DFT results

r²SCAN+D3(BJ) gives thiourea (CH4N2S) [Pnma] (at p = 3 GPa) a longest distance from N to its first shell of neighbours of 1.020 Å and a change in volume of -14.22 %.
r²SCAN+D3(BJ) gives orthorhombic C6H2Br2N2O [P212121] a longest distance from N to its first shell of neighbours of 1.366 Å.
HSE06+D3 predicts that triclinic C10H4N2S2 [P-1] ((010)-plane biaxial strain: +0.5%) has a longest distance from N to its first shell of neighbours of 1.158 Å.
r²SCAN gives SrCaN4 [C2] (at 8 GPa) a longest distance from N to its first shell of neighbours of 1.233 Å and a change in volume of -8.616 %.
r²SCAN predicts that orthorhombic ZrGeSiN4 [Imma] ((001)-plane biaxial strain: -0.5%) has a longest distance from N to its first shell of neighbours of 2.190 Å and a strain normal to the (001) plane of 0.472 %.
rev-vdW-DF2 predicts that monoclinic SbNSe [P21/c] ((001)-plane biaxial strain: +1%) has a longest distance from N to its first shell of neighbours of 1.113 Å and a strain normal to the (001) plane of -0.639 %.
r²SCAN predicts that orthorhombic La3MgN [Pmmm] ((010)-plane biaxial strain: -2%) has a longest distance from N to its first shell of neighbours of 2.620 Å and a strain normal to the (010) plane of 1.326 %.
r²SCAN+D3(BJ) gives monoclinic C6H4ClNO [P21] ((100)-plane biaxial strain: -2%) a longest distance from N to its first shell of neighbours of 1.220 Å and a strain normal to the (100) plane of 1.417 %.
rVV10 gives C28H15N5 [P-1] (at 1 GPa) a longest distance from N to its first shell of neighbours of 1.170 Å and a change in volume of -6.140 %.
r²SCAN+D3(BJ) gives triclinic C10H6Cl2N2S2 [P-1] (at p = 3 GPa) a longest distance from N to its first shell of neighbours of 1.372 Å and a change in volume of -13.39 %.
HSE06+D3 gives triclinic C4H4N2O3 [P-1] (at p = 6 GPa) a longest distance from N to its first shell of neighbours of 1.039 Å and a change in volume of -16.22 %.
HSE06+D3 predicts that C8H20Cu2I2N4S4 [P-1] (+0.75% biaxial strain in the (010) plane) has a longest distance from N to its first shell of neighbours of 1.017 Å.
r²SCAN+rVV10 predicts that triclinic C10H10FeN4O10 [P-1] (at p = 1.5 GPa) has a longest distance from N to its first shell of neighbours of 1.367 Å and a change in volume of -7.963 %.
HSE06+D3 predicts that C10H9N3 [P-1] (at 1 GPa) has a longest distance from N to its first shell of neighbours of 1.450 Å and a change in volume of -7.269 %.
r²SCAN+D3(BJ) predicts that triclinic C5H5N3O [P-1] (at p = 2 GPa) has a longest distance from N to its first shell of neighbours of 1.334 Å and a change in volume of -9.459 %.
r²SCAN+D3(BJ) predicts that monoclinic C2H4N2S2 [P21/c] (at p = 3 GPa) has a longest distance from N to its first shell of neighbours of 1.033 Å and a change in volume of -13.62 %.
HSE06+D3 gives C2Cl4N3P [Cmcm] (at 1 GPa) a longest distance from N to its first shell of neighbours of 1.331 Å and a change in volume of -8.582 %.
PBEsol gives Sc2AlGaN4 [Pm] (at 5 GPa) a longest distance from N to its first shell of neighbours of 2.205 Å and a change in volume of -6.479 %.
r²SCAN gives orthorhombic Nb7C2N5 [Immm] ((010)-plane biaxial strain: -1%) a longest distance from N to its first shell of neighbours of 2.244 Å and a strain normal to the (010) plane of 0.510 %.
r²SCAN gives monoclinic Sr3N2 [C2/m] (uniaxial strain ε = +1.5% along [100]) a longest distance from N to its first shell of neighbours of 2.971 Å and a mean transverse strain of -0.570 %.
HSE06+D3 predicts that monoclinic C22H16N2 [P21/c] has a longest distance from N to its first shell of neighbours of 1.339 Å.
HSE06+D3 predicts that CClN [Pmmn] has a longest distance from N to its first shell of neighbours of 1.157 Å.
r²SCAN+D3(BJ) gives C7H3ClN2O2 [P-1] a longest distance from N to its first shell of neighbours of 1.223 Å.
HSE06+D3 predicts that triclinic C4H10N4O2 [P-1] (at p = 2 GPa) has a longest distance from N to its first shell of neighbours of 1.021 Å and a change in volume of -9.702 %.